Computed values

* Pt10GaPb (Pmmm): r²SCAN+rVV10 density of electronic states g(E) within roughly 0.4 eV on either side of the Fermi level 0.756 states/eV per atom
* Pt10AlGaAs2 (I4/mmm), lattice fixed to that of Ni10AlGaAs2: SCAN density of electronic states g(E) within roughly 0.4 eV on either side of the Fermi level 0.127 states/eV per atom
* Pd6Ni2AuSn3 (C2/m): PBEsol density of electronic states g(E) within roughly 0.4 eV on either side of the Fermi level 0.357 states/eV per atom
* Y3ZnGa2 (I4/mmm), I4/mmm configuration, 56% heteroatomic pairs: r2SCAN density of electronic states g(E) within roughly 0.4 eV on either side of the Fermi level 0.520 states/eV per atom, ΔE vs. P4/mmm order -5.316 meV/atom